Simulation summary

amorphous InGaZnO₄ quenched at 3 K/ps, O atom (neighbours Ga at 1.87 Å (which has 5 O), Zn at 1.95 Å (4 O), In at 2.18 Å (6 O); 3.51 Å from the defect) at an O vacancy holding one H (charge -1; as H on metal; the missing O was bonded to 1 In, 1 Ga and 1 Zn; nearest metals In at 1.7 Å, Ga at 1.8 Å, Zn at 2.1 Å, Zn at 2.8 Å and Ga at 3.1 Å) by r2SCAN ΔSCF (remark: not checked against measurements; a learned potential made the glass; metals trap two of the electrons, and in HSE06 such forms are almost never as stable as charge +1; without the cell's charged background, about 0.2 eV higher per unit of positive charge) → ΔBE(O 1s) relative to the O mean in the defect-free film -0.37 eV